formula  space group  case  method  electron-phonon resistivity ρ_e-ph at T = 300 K [micro-ohm cm]  electron MFP at 300 K [nm]
ORhY₃  Pnma  spin-orbit: if heavy  phonons alone in r2SCAN, at 300 K  213.29  1.6